First-principles data

Task: estimate the r²SCAN result for TiNbSi$_2$Sb$_2$ (P4mm).
Answer: mean interband ε2 from 800 to 2500 nm 17

Q: What does r²SCAN give for ZrTiRu (P4/nmm)?
A: The mean interband ε2 from 800 to 2500 nm is 35.

Q: What does r²SCAN give for Sc$_2$Ti$_3$Si$_4$ (P2$_1$/c)?
A: The mean interband ε2 from 800 to 2500 nm is 32.

Q: What does r²SCAN give for TiPdCu2 (Pmmn)?
A: The mean interband ε2 from 800 to 2500 nm is 31.